With mBEEF, we obtain for Ga2PdCaSi (#44) a D(E) averaged from about 0.2 eV below to about 0.2 eV above EF of 0.289 states/eV per atom.